Calculations on Ag2SnS2Te (Cmc21) with GAM (remark: doubtful) yield a ⟨ε∞⟩ of 8.224 and a long-wavelength index of refraction (isotropic average) of 2.868.
With PBEsol, we obtain for Ba2MgS2I2 (I4/mmm) a ⟨ε∞⟩ of 4.972, a long-wavelength index of refraction (isotropic average) of 2.230 and a birefringence (ne − no) of 0.028.
With PBEsol, we obtain for Al3Ga3P5As (P1) a ⟨ε∞⟩ of 9.752 and a long-wavelength index of refraction (isotropic average) of 3.123.
Calculations on KLiTlSb (R3m) with N12 (remark: doubtful) yield a ⟨ε∞⟩ of 12.11 and a long-wavelength index of refraction (isotropic average) of 3.480.
With PBEsol, we obtain for AgBC4P3N (R3m) a ⟨ε∞⟩ of 3.572, a long-wavelength index of refraction (isotropic average) of 1.890 and a birefringence (ne − no) of -0.235.
Calculations on Ca2ZnNAs (P2_1/m) with N12 (remark: doubtful) yield a ⟨ε∞⟩ of 10.48 and a long-wavelength index of refraction (isotropic average) of 3.237.
Calculations on ScSi2TaO8 (I-4m2) with PBEsol yield a ⟨ε∞⟩ of 4.393, a long-wavelength index of refraction (isotropic average) of 2.096 and a birefringence (ne − no) of 0.062.
Calculations on Ti3Si4C7 (R3m) with SG4 (remark: doubtful) yield a ⟨ε∞⟩ of 12.89 and a long-wavelength index of refraction (isotropic average) of 3.590.
Calculations on Zn2SiGeP4 (I-4) with AK13 yield a ⟨ε∞⟩ of 8.714 and a long-wavelength index of refraction (isotropic average) of 2.952.